First-principles data

According to r²SCAN+D3(BJ), Ge4SF6 in R3 has a directionally averaged hole effective mass (harmonic mean) of 1.289 mₑ.
According to r²SCAN+D3(BJ), RaIn2Br6 in #146 (remark: doubtful) has a directionally averaged hole effective mass (harmonic mean) of 2.845 mₑ.
At the vdW-DF2 level, SrGeS2 in R-3m shows a directionally averaged hole effective mass (harmonic mean) of 0.535 mₑ.
According to rVV10, Lu3BiO4Br4 in #107 has a directionally averaged hole effective mass (harmonic mean) of 1.329 mₑ, an arithmetic mean of the Voigt and Reuss shear moduli of 25.02 GPa, a Young's modulus E in the Hill approximation of 62.59 GPa, a maximum zone-centre vibrational frequency of the computational cell of 594.5 cm^-1, a mixing energy relative to LuOBr and BiOBr in the P4/nmm structure of 15.54 meV per atom and an isotropic Poisson ratio (VRH) of 0.251.